compound & symmetry & system & theory & remark & result \\
\hline
alpha-quartz SiO2 & P3221 & As on Si's site next to As on Si's site, charge +1, spin 1/2, about C1 symmetry, nucleus: Si with 4 O at 1.61 to 1.64 Å, 3.19 Å from the atom with the most spin & HSE06 & this charge is never the stable one & Voronoi atomic spin population ρ 0.008 electrons; integrated s spin density inside the atomic PAW sphere 0.003 electrons; p-projected spin magnetization within the atom's PAW sphere 0.005 electrons; d contribution to the site's PAW-sphere spin magnetisation 0.002 electrons \\
the MnP-type NiSi(010) / 7 F atoms per nm² / MnP-type NiSi(010) junction & - & listed from the bottom up, close-packed rows parallel & r²SCAN & this method missed its lab check; an idealized interface; a lower structure may exist & W_sep at the weakest cut 1.20 J/m2 \\
atomic H adsorbed on hydroxylated α-Al2O3(0001), with 15.3 bridging OH per nm² & - & coverage of 0.73 nm⁻² & HSE06-D3//r2SCAN+rVV10 & not checked against measurements & adsorption energy, negative when adsorption is favourable -0.04 eV; adsorption energy referenced to half a gas-phase H2 molecule 2.23 eV \\
wurtzite-type GaN with beryllium substituted on 8.33% and tin on 8.33% of the cation sites & - & cell and ions relaxed to zero stress, single Ga40Be4Sn4N48 SQS cell & r²SCAN & not checked against measurements & a lattice parameter 3.184 angstrom; unit-cell dimension along the c axis 5.178 angstrom \\
the gas-phase dissociation AgCl(CO) → AgCl + CO & - & - & r2SCAN-D4//ωB97X-D3(BJ) & not checked against measurements & 0 K bond dissociation energy 1.40 eV \\
Ca3Pd & Pnma & r2SCAN structure, axes c < a < b & PBEsol + Boltzmann transport with a constant relaxation time & the same calculation in r2SCAN missed its lab check on Hall coefficients for a constant mean free path; the mean Hall coefficient's sign depends on the scattering that is assumed & initial slope dρ_H/dB of the ordinary Hall resistivity for B ∥ a at 295 K (negative if electron-like) -0.552 ×10⁻¹⁰ m³/C; 295 K ordinary Hall coeff. (low field, B along b, − for electrons, + for holes) -2.48 ×10⁻¹⁰ m³/C; low-field ordinary Hall coefficient R_H at 295 K for B ∥ c 8.78 ×10⁻¹⁰ m³/C; ordinary Hall coefficient R_0 in the weak-field limit at 295 K, averaged over directions (negative for electron-like carriers) 1.92 ×10⁻¹⁰ m³/C \\
a parallel bilayer of InSe midway between AbbA BccB and AbbA CaaC stacking & - & sites lettered from the bottom, anions in capitals, doped by two symmetric gates, carriers at 300 K, atoms held fixed & r2SCAN+rVV10 & not checked against measurements & electronic free energy relative to AbbA BccB stacking with 3×10¹³ electrons per cm² 18.59 meV per unit cell \\
the gas-phase dissociation Ga(NEt2)2 → Ga(NEt2) + NEt2 & - & - & B2GP-PLYP-D3(BJ)//ωB97X-D3(BJ) & not checked against measurements & 0 K bond dissociation energy 1.08 eV \\
interfacial Ag in a coherent heterostructure of Cu(111) and two h-BN layers & - & one solute per 0.66 nm² of interface, lattice-matched at 1:1 surface cells with a 0° twist, mismatch strain of 0.7% and 0.7% taken up by BN & r2SCAN+rVV10 & not checked against measurements; an idealized interface, with no sites tried inside the BN & solute segregation energy to the lowest-energy site from a substitutional site in bulk Cu (negative if bound) -0.52 eV \\
Si dangling bond (backed by two N and one O) near the interface of SiO2 on Si3N4 & - & 0.7 Å into the amorphous Si3N4 from interface 2, total charge 0, reaction: Si-H → bare Si + H on a nearby anion & HISS & one path at one site in one model; more than one step, with one saddle converged; not checked against measurements & forward energy barrier 2.77 eV; reverse barrier 1.96 eV \\
clean (111) surface of copper & - & reaction HfCp(NMe2)3 → Hf(C5H5)(NMe2)2* + NMe2* (HfCp(NMe2)3 = (cyclopentadienyl)tris(dimethylamido)hafnium) at a full inhibitor layer of iodoethane (bound by EtI → C2H5* + I*; 2.7 per nm²), supercell area of 1.48 nm² & rev-vdW-DF2//r2SCAN+rVV10 & not checked against measurements; a structure isn't fully relaxed; from a constrained structure, not a true saddle; the inhibitors move aside, over an unknown barrier & apparent barrier (transition state vs. separated reactants) 1.32 eV; activation barrier relative to the adsorbed state 2.02 eV; transition-state destabilization by the inhibitor (positive if raised), inhibited minus uninhibited surface at their respective best sites 1.52 eV \\
cobalt monosilicide (CoSi) & P213 & oxygen trapped by the cobalt vacancy & r2SCAN+rVV10 on rescaled r2SCAN geometries & not checked against measurements & common logarithm of the vacancy content per matrix atom that puts half of the O in O–vacancy complexes at 100 °C -24.4; common logarithm of the vacancy content per matrix atom that puts half of the O in O–vacancy complexes at 400 °C -13.8; common logarithm of the vacancy content per matrix atom that puts half of the O in O–vacancy complexes at 800 °C -8.8 \\
H-doped Σ3 (111)[1-10] coherent twin grain boundary of fcc Rh & - & at interstitial sites, 5.33 atoms nm⁻² of solute & LAK + Landauer transport & the same calculation in r2SCAN missed its lab check on pure metals' clean boundaries; the solute hardly binds there; the solute's site lies off the boundary plane; may not be converged & added area-specific resistance vs. the undoped boundary 0.0286 fΩ m²; specific resistance 0.0958 fΩ m²; average probability of electron reflection 17.6 %; specific Landauer conductance (per unit area) 1.840 ×10¹⁵ S/m² \\
cyclo[CCHCHCHCH] adsorbed on Al/Ni-terminated NiAl(110) precovered with 12.8 Al per nm² & - & A = 0.94 nm² & rev-vdW-DF2 & - & smallest bond length between C of the adsorbate and Al of the surface 2.05 angstrom; longest carbon-carbon bond length in the adsorbate 1.48 angstrom; C–H bond length in the adsorbate 1.09 angstrom \\
Ta2O5 glass & - & reaction Ta-O + H2O → Ta-OH + H-O of one molecule with one Ta-O bond, one representative bond, d(Ta–O) = 2.05 Å, forming ∠Ta–O–Ta = 108° and 124°, attacked Ta bound to 6 O, leaving O to 3 Ta & PBE0-D3(BJ) on r2SCAN+rVV10 geometries & a learned potential made the glass; the attacked bond doesn't fully break & computed E_g (supercell, Γ, product state) 5.54 eV \\
Si3N4 layer on the (001) surface of silicon & - & Si atom (bonded to 4 N at 1.72 to 1.75 Å; 3.4 Å into the amorphous Si3N4 from the interface) in a stack & r2SCAN ΔSCF on HSE06 geometries & atoms' shifts narrowly missed their lab check; one small model of the interface; the frozen core made Si's shifts 12% too large in test molecules; includes this model's interface dipole & core-level shift (CLS) of Si 2p from its mean binding energy at interior sites of the silicon layer 2.62 eV \\
metal-insulator-metal stack of monoclinic (010) HfO2 with (001) TiN electrodes & - & N atom (bonded to 6 Ti at 2.10 to 2.12 Å; 4.2 Å into the electrode from the electrode's outer plane) in a stack & r²SCAN & one small model of the interface; the stack has a lower, rebuilt form & Bader partial charge q of nitrogen (ground state) -1.82 e \\
monoclinic (P21/c) HfO2 with Sr on 3.12% of the cation sites and compensating vacancies on 1.56% of the O sites & - & clamped to the polar phase's (111) plane at +2% biaxial strain, in its own lowest orientation, one quasi-random Hf31SrO63 cell & r2SCAN+rVV10 & not checked against measurements & relative energy with respect to the ferroelectric Pca2_1 film -7.1 meV per formula unit \\
cubic diamond (carbon) & - & point defect N(i), 0 charge state, S = 1/2, near-C2v symmetry & HSE06 & - & integrated spin density summed over all C sites 0.99 electrons; integrated spin density summed over all N sites 0.01 electrons \\
the reaction SiH2N(CH3)2* → N(CH3)2* + SiH2* on Sc/Si-terminated ScSi(010) (axes c < a < b) & - & - & optB88-vdW//rev-vdW-DF2 & the same calculation in rev-vdW-DF2 missed its lab check; the program warned about an electronic state; no saddle, as the path falls straight to the products & E_a along the proposed path (from the adsorbed reactant) 0.26 eV \\
gaseous InMe(SH) & - & name: methyl(sulfanyl)indium & PBE0-D3(BJ)//ωB97X-D3(BJ) & not checked against measurements & vertical ionization potential 7.47 eV; AIE 6.53 eV; vertical electron affinity EA_v 1.33 eV; adiabatic electron affinity 1.81 eV; VDE of the anion 2.04 eV \\
CH3CH on the mixed aluminum/rhodium-terminated RhAl (110) surface & - & - & rev-vdW-DF2 & - & smallest bond length between C of the adsorbate and Rh of the surface 2.16 angstrom; smallest bond length between C of the adsorbate and Al of the surface 2.19 angstrom; smallest bond length between H of the adsorbate and Al of the surface 1.94 angstrom; max. C-H bond length (adsorbate) 1.14 angstrom; carbon–carbon bond length in the adsorbate 1.52 angstrom \\
Ge4Se3S & P-1 & interstitial Cr, an ordered alloy & r2SCAN+rVV10 with HSE06 band edges & a lower state may be missing; a further charge may be stable & lowest stable defect charge state 0.00 e \\
O2 on the nitrogen site in freestanding monolayer h-BN & - & - & HSE06 & - & q at E_F = E_VBM + E_g/2 -1 e; highest thermodynamically stable charge state 1 e; lowest thermodynamically stable charge state -1 e \\